Computed values

With DFT (r2SCAN), we obtain for Bi2ZnO4 (C2/m) an intralayer electron effective mass of 0.46 m₀, an n-type DOS effective mass of 0.62 m₀, a 300 K effective density of conduction-band states NC of 1.2e+19 cm^-3, an energy difference between the first and second conduction bands of 1.40 eV, a hole effective mass mh* of 1.1 m₀ and an in-plane hole mass of 0.97 m₀.
Calculations on F2 O1 Sn2 (C2/m, no. 12) with r2SCAN+rVV10 yield an intralayer electron effective mass of 1.6 m₀, an n-type DOS effective mass of 3.1 m₀, a 300 K effective density of conduction-band states NC of 1.4e+20 cm^-3, an energy difference between the first and second conduction bands of 0.31 eV, a hole effective mass mh* of 1.0 m₀ and an in-plane hole mass of 3.8 m₀.